Crystal  Space group  Case  measured  Theory  Remark  Result
double perovskite MgLa$_2$GeO$_6$  -  C incorporated on the O sublattice, 16.7% C substitution  -  DD-RSH-CAM  doubtful  theoretical largest E$_g$ near the Fermi energy 2.013 eV
tetragonal MgHgZn$_2$Te$_4$  I-4  Ga incorporated on the Zn sublattice (site 1 of 2), 1 in every 8 substituted  -  LDA  -  theoretical largest E$_g$ near the Fermi energy 0.504 eV; theoretical HOMO-LUMO energy gap ΔE$_{HL}$ 0.000 eV
VCoGe  F-43m  -  -  HSE06  -  theoretical largest E$_g$ near the Fermi energy 1.616 eV; theoretical HOMO-LUMO energy gap ΔE$_{HL}$ 1.616 eV
monoclinic In$_8$Te$_3$Se$_3$S$_2$  Pm  Zn incorporated on the In sublattice (site 7 of 8), 1 in every 16 substituted  -  SOGGA11  -  theoretical largest E$_g$ near the Fermi energy 0.795 eV; theoretical HOMO-LUMO energy gap ΔE$_{HL}$ 0.000 eV
AlSCl  -  neutral Cl-on-S antisite in a sheet, 36-atom cell  -  HSE06  -  theoretical largest E$_g$ near the Fermi energy 4.038 eV; largest local magnetic moment (spin contribution) 0.026 μ_B
SnGe5SSe5  Pm  neutral Se vacancy (site 5 of 5), 24-atom cell  -  MS-B86bl  -  theoretical largest E$_g$ near the Fermi energy 0.419 eV; theoretical HOMO-LUMO energy gap ΔE$_{HL}$ 0.419 eV
pseudobrookite MgTi$_2$O$_5$  -  Pt incorporated on the Mg sublattice, 1 in every 6 substituted  undoped MgTi2O5 (pseudobrookite, Cmcm): band gap = 3.4 eV  r2SCAN  -  theoretical largest E$_g$ near the Fermi energy 1.609 eV; theoretical HOMO-LUMO energy gap ΔE$_{HL}$ 1.609 eV
trigonal FrKAg$_2$Te$_2$  P-3m1  Cl incorporated on the Te sublattice, 1 in every 8 substituted  -  HSE06  -  theoretical largest E$_g$ near the Fermi energy 0.630 eV; theoretical HOMO-LUMO energy gap ΔE$_{HL}$ 0.000 eV
monoclinic LiNbO$_3$  Pm  Re incorporated on the Nb sublattice, 1 in every 6 substituted  undoped LiNbO3 (R3c): optical gap = 3.8 eV (optical absorption)  r2SCAN  -  theoretical largest E$_g$ near the Fermi energy 1.696 eV; theoretical HOMO-LUMO energy gap ΔE$_{HL}$ 0.535 eV
monoclinic Hf$_2$S$_3$Se  P2$_1$/m  -  -  DD-r2SCANH  -  theoretical largest E$_g$ near the Fermi energy 1.845 eV; theoretical HOMO-LUMO energy gap ΔE$_{HL}$ 1.845 eV
tetragonal Cs$_3$PdH$_5$  P4/mbm  -  -  mBEEF  -  theoretical largest E$_g$ near the Fermi energy 2.830 eV; theoretical HOMO-LUMO energy gap ΔE$_{HL}$ 2.830 eV
monoclinic VNbO$_4$  P2/c  S incorporated on the O sublattice (next to 2 Nb and 1 V), 1 in every 16 substituted  -  HSE06  -  theoretical largest E$_g$ near the Fermi energy 2.446 eV; theoretical HOMO-LUMO energy gap ΔE$_{HL}$ 2.446 eV; net spin magnetization integrated over the cell 8 μ_B; largest local magnetic moment (spin contribution) 1.705 μ_B